compound	space group	system	method	mean distance to the nearest neighbour [Å]	distance between the film's outermost nuclei [Å]	shortest distance between two atoms [Å]
tetragonal Zr2Si (101) surface	I4/mcm	10.3 Å thick layer	GGA-PBEsol	2.714	8.687	2.601